Computed values

crystal	symmetry	case	method	surface energy per unit area [J/m^2]
CaBi	P63/mmc	(10-10) surface, 4.2 Å film	PBEsol	0.55